Calculated properties

## Ba2TiO4 (P21/c), (10-1) surface
r2SCAN results
surface energy: 0.67 J/m2

## Sr3Ca3RhPd2 (Pnma)
r2SCAN results
volume per atom: 29.1 Å³/atom

## Ir₃SnTe₅ (P2/m)
r2SCAN results
modulus of elasticity in shear: 57 GPa
elastic modulus: 147 GPa

## LaAcCoAlO6 (P42/mmc)
r2SCAN results
volume per atom: 11.2 Å³/atom

## KZr2TiN4 (R-3m)
r2SCAN results
calculated density: 5.22 g/cm³
energy relative to competing phases: 80 meV per atom
cohesive energy: 6.07 eV atom⁻¹
DOS at E_F: 0.29 per eV per atom

## VSbO₄ (I4₁/amd)
HSE06 results
theoretical min. direct gap: 2.41 eV
theoretical band gap including spin-orbit coupling: 2.38 eV

## ThAgCsTe₃ (Cmcm)
r2SCAN+rVV10 results
calculated density: 6.41 g/cm³
energy relative to competing phases: -46 meV per atom
cohesive energy: 4.16 eV atom⁻¹

## Nb₃BaO₆ (R32)
r2SCAN results
modulus of elasticity in shear: 64 GPa
elastic modulus: 165 GPa

## V₂O₅ (Pnma), element: O
r2SCAN, with a core hole results
average O 1s binding energy (core-hole method): 527.91 eV
largest O 1s core-level shift between any two sites: 0.43 eV

## BiIn₂ (P6₃/mmc), (112̄0) surface
r2SCAN results
remark: on (11−20), nearest to In
final-state energy for CO₂ dissociation onto adjacent sites (r2SCAN): 0.90 eV

## NiTbP (P6₃/mmc)
r2SCAN results
remark: 4f moments left out
magnetization M: 0.00 μB/atom

## Ni₃Nd₃Sb₄ (I4̄3d)
r2SCAN results
remark: 4f moments left out
magnetization M: 0.00 μB/atom

## Ca6Ir (R-3)
r2SCAN results
calculated density: 2.67 g/cm³
energy relative to competing phases: 19 meV per atom
cohesive energy: 2.99 eV atom⁻¹
DOS at E_F: 0.68 per eV per atom

## Mo₂ZrO₈ (C2)
r2SCAN+rVV10 results
calculated density: 4.86 g/cm³
energy relative to competing phases: 81 meV per atom
cohesive energy: 6.19 eV atom⁻¹
experiment: Mo2ZrO8 (phase not stated): density 3.9 g/cm³

## Ba₂₄TlN₈F₂₃ (Cm)
r2SCANh results
theoretical band-gap energy: 0.97 eV

## TaGe (P2₁3), (210) surface
r2SCAN results
surface energy: 2.08 J/m2

## BiPt₂Y₂Pr₂Ca (I4̄2m)
r2SCAN results
volume per atom: 27.7 Å³/atom

## Ra6AgS5 (P21/m), (10-2) surface
r2SCAN+rVV10 results
E_vac − E_F: 2.00 eV

## Bi₂Sb (R3̄m)
rev-vdW-DF2 results
volume per atom: 35.6 Å³/atom

## MgPd4 (P213), (110) surface
r2SCAN results
surface energy: 1.47 J/m2

## Sn₈Al₁₅SbO₃₂ (P1)
r2SCANh results
formation energy per atom: -2.57 eV atom⁻¹

## Sr8Ru15Sb16 (P-4m2)
SCAN results
calculated density: 7.82 g/cm³
DOS at E_F: 0.36 per eV per atom

## W₄Pb₃CaO₁₆ (P4̄)
r2SCAN results
volume per atom: 14.6 Å³/atom

## Zr₃GeO₈ (I4̄2m)
r2SCAN results
calculated density: 5.96 g/cm³
energy relative to competing phases: 2 meV per atom
cohesive energy: 6.89 eV atom⁻¹